Computed values

| formula | space group | system | theory | computed E_g [eV] |
|---|---|---|---|---|
| ZrPtGe | Pnma | +1% biaxial strain in the (001) plane | DFT (r2SCAN) | 0.0 |
| Sc2LiAgTe4 (scandium lithium silver telluride) | Ima2 | - | hybrid DFT (HSE06) | 1.1 |
| RhC6N6H3 | P-31m | - | DD-RSH-CAM | 9.9 |
| BaSbSe2F | P21/c | - | DD-RSH-CAM | 2.4 |